[PET-MAD-S 1.6+D3(BJ) (machine-learned potential)] In2PBi (I-42d): volume per atom = 30.8 Å³ per atom